monoclinic Ga₂Se₃(010)/cubic Ar(100) heterojunction / r2SCAN+rVV10 with HSE06 band edges / valence band offset of Ga₂Se₃ with respect to Ar 5.23 eV / conduction band offset of Ga₂Se₃ with respect to Ar -3.13 eV
monoclinic XeF₃(010)/cubic PbSe(100) heterojunction / r2SCAN+rVV10 with HSE06 band edges / valence band offset of XeF₃ with respect to PbSe -1.77 eV
monoclinic As₂Te₃(201) grown on tetragonal ZnIn₂Te₄(100) / r2SCAN+rVV10 / interfacial work of separation 0.28 J m⁻² / shortest interatomic distance across the interface 2.84 Å / interfacial dipole -0.44 eV
Mo₃Ge/O-terminated diamond(001) / r2SCAN with HSE06 band edges (remark: this method failed its lab check) / n-type Schottky barrier 2.91 eV / p-type Schottky barrier 2.38 eV